Simulation summary

HSE06 hybrid DFT gives technetium on the silicon site in β-silicon nitride (space group P6₃/m) (charge +1, spin 1, about Cs symmetry, nucleus: Si with 4 N at 1.72 to 1.76 Å, 3.23 Å from the atom with the most spin, mean of 2 alike) (remark: the isotropic part lacks core polarization) a ²⁹Si A-tensor principal component of least magnitude of -8.38 MHz, a ²⁹Si A-tensor principal component of second-largest magnitude of -8.53 MHz and a ²⁹Si principal hyperfine coupling constant of largest magnitude of -12.0 MHz. HSE06 hybrid DFT predicts that the complex formed by a carbon antisite on the silicon site and vanadium on the silicon site in 4H-silicon carbide (space group P6₃mc) (4H polytype, charge -1, spin 1, on the quasi-cubic site of Si and the quasi-cubic site of Si, about C1 symmetry, nucleus: Si with 4 C at 1.83 to 1.90 Å, 3.13 Å from the atom with the most spin) (remark: the isotropic part lacks core polarization) has a ²⁹Si A-tensor principal component of least magnitude of -17.9 MHz, a ²⁹Si A-tensor principal component of second-largest magnitude of -18.2 MHz and a ²⁹Si principal hyperfine coupling constant of largest magnitude of -20.7 MHz. HSE06 hybrid DFT gives nickel on the silicon site in zinc-blende Si₀.₅Ge₀.₅ (an ordered alloy, charge +1, spin 1/2, about C3v symmetry, nucleus: Si with 4 Ge at 2.39 to 2.41 Å, 3.94 Å from the atom with the most spin, mean of 3 alike) (remark: sensitive to the k-mesh; the isotropic part lacks core polarization) a ²⁹Si A-tensor principal component of least magnitude of -13.3 MHz, a ²⁹Si A-tensor principal component of second-largest magnitude of -14.3 MHz and a ²⁹Si principal hyperfine coupling constant of largest magnitude of -27.9 MHz. HSE06 hybrid DFT predicts that the complex formed by nitrogen on the oxygen site and silicon on the lanthanum site in A-type lanthanum oxide (charge -1, spin 1/2, on the O site with 4 La at a mean 2.39 Å, about C1 symmetry, nucleus: Si with 3 O at 1.67 to 1.71 Å, 1 N at 1.70 Å and 1 La at 3.16 Å, part of the defect, 3.92 Å from the atom with the most spin) (remark: this charge is never the stable one; the cell is far too small for this state; the isotropic part lacks core polarization) has a ²⁹Si A-tensor principal component of least magnitude of -14.9 MHz, a ²⁹Si A-tensor principal component of second-largest magnitude of -15.0 MHz and a ²⁹Si principal hyperfine coupling constant of largest magnitude of -16.2 MHz. HSE06 hybrid DFT predicts that the complex formed by substitutional sulfur and nickel in an interstitial position in silicon (charge +1, spin 1/2, about C1 symmetry, nucleus: Si with 4 Si at 2.34 to 2.35 Å, 5.23 Å from the atom with the most spin) (remark: the isotropic part lacks core polarization) has a ²⁹Si A-tensor principal component of least magnitude of -17.4 MHz, a ²⁹Si A-tensor principal component of second-largest magnitude of -18.7 MHz and a ²⁹Si principal hyperfine coupling constant of largest magnitude of -22.2 MHz. HSE06 hybrid DFT predicts that the complex formed by hafnium on the silicon site and magnesium on the silicon site in quartz (silica) (space group P3₂21) (charge -1, spin 1/2, about C1 symmetry, nucleus: Si with 4 O at 1.61 to 1.62 Å, 3.14 Å from the atom with the most spin) (remark: HSE06, which gave the structure, may spread the hole too far; the isotropic part lacks core polarization) has a ²⁹Si A-tensor principal component of least magnitude of -0.54 MHz, a ²⁹Si A-tensor principal component of second-largest magnitude of 0.73 MHz and a ²⁹Si principal hyperfine coupling constant of largest magnitude of 0.75 MHz. HSE06 hybrid DFT gives the complex formed by a silicon antisite on the hafnium site and hydrogen in an interstitial position in zircon-type hafnium silicate (charge +2, spin 1/2, about C1 symmetry, nucleus: Si with 4 O at 1.58 to 1.67 Å, 1.67 Å from the atom with the most spin) (remark: the isotropic part lacks core polarization) a ²⁹Si A-tensor principal component of least magnitude of 25.6 MHz, a ²⁹Si A-tensor principal component of second-largest magnitude of 27.3 MHz and a ²⁹Si principal hyperfine coupling constant of largest magnitude of 28.4 MHz. HSE06 hybrid DFT predicts that the complex formed by lanthanum on the zirconium site and hydrogen in an interstitial position in zirconium silicate (space group I4₁/amd) (charge -1, spin 1/2, about C1 symmetry, nucleus: Si with 4 O at 1.59 to 1.68 Å, 3.94 Å from the atom with the most spin) (remark: this charge is never the stable one; the isotropic part lacks core polarization) has a ²⁹Si A-tensor principal component of least magnitude of -5.54 MHz, a ²⁹Si A-tensor principal component of second-largest magnitude of -5.60 MHz and a ²⁹Si principal hyperfine coupling constant of largest magnitude of -7.00 MHz.